First-principles data

compound & space group & system & functional & lattice parameter along the a axis [Å] & unit-cell edge length b [Å] & unit-cell parameter c [Å] & ρ [g/cm^3] & mean nearest-neighbour (NN) spacing [Å] & minimum first-shell coordination distance d_min of Sn [Å] \\
\hline
ordered Sn0.375Si0.625 & Cm & -2.4% uniaxial strain along [100] & LDA & 26.21 & 4.076 & 7.218 & 4.293 & 2.440 & 2.509 \\